Calculated properties

MoSe₂ (2H polytype, P63/mmc) containing 6.7×10²⁰ Mn atoms per cm³ on 4.17% of its Mo lattice sites, bulk layered material, dopants in the neutral charge state, periodically repeated, pristine-host r2SCAN+rVV10 cell, C2v (mm2) point symmetry at the dopant site, without SOC by r2SCAN on r2SCAN+rVV10 geometries (remark: not checked against measurements; another form is close in energy, and other methods may prefer it; the valence band edge is ill-defined) -> theoretical mean energy of the second-lowest majority-spin impurity band in the gap (above the valence band edge) 0.77 eV, theoretical bottom of the second-lowest majority-spin impurity band in the gap (above the valence band edge) 0.50 eV, theoretical top of the second-lowest majority-spin impurity band in the gap (above the valence band edge) 1.06 eV, filling of the second-lowest majority-spin impurity band in the gap 0.0 %, share on Mn of the second-lowest majority-spin impurity band in the gap 26 %, share on Mn's neighbors of the second-lowest majority-spin impurity band in the gap 26 %